formula	case	method	remark	reaction energy at infinite separation of the adsorbed species [eV]
Ir(C₂H₄)₂* → Ir(C₂H₄)* + C₂H₄* on Ir(100)	-	rev-vdW-DF2	this method puts whole depositions too far uphill; a bond is so stretched that an adsorbate may be little more than its pieces	-0.24
Al(C₂H₅)₃I_ads + Cu_ads → Al(C₂H₅)₂I_ads + Cu(C₂H₅)_ads on the η2-CuAl(001) surface (axes b < c < a) terminated by both Al and Cu	-	RPBE//rev-vdW-DF2	this method puts whole depositions too far uphill	-0.62
cyclo[CH₂CH₂CH₂CHCH]* → cyclo[CH₂CH₂CHCHCH]* + H* on Rh(100)	-	optB88-vdW//rev-vdW-DF2	not checked against measurements	-0.36
scission of CH₂NH* into CH₂* and NH* on Al-terminated ZrAl₃ (110) in the D0₂₃ (ZrAl3-type) structure	-	optB88-vdW//rev-vdW-DF2	not checked against measurements	-1.39
surface reaction HCHO_ads → HCO_ads + H_ads on Mo(110) with 1.8 × 10¹⁴ cm⁻² of preadsorbed CH₂CHCHCH₂	lateral cell area: 1.12 nm²	rev-vdW-DF2	not checked against measurements; the layer has a lower arrangement that the search missed	-0.57
splitting of chemisorbed CH₂CCHCCH into adsorbed CH₂CCHCC and a hydrogen adatom on Al-terminated NiAl(100)	-	rev-vdW-DF2	not checked against measurements	0.42